DFT results

r²SCAN+U with independent particles and HSE06's gap, at long wavelengths predicts that CuGd3O6 (P-1, No. 2) (gap: HSE06, wavelength: 589, thickness: 30) has a static refractive index in the independent-particle approximation of 2.27 and a long-wavelength birefringence in the independent-particle approximation of 0.423.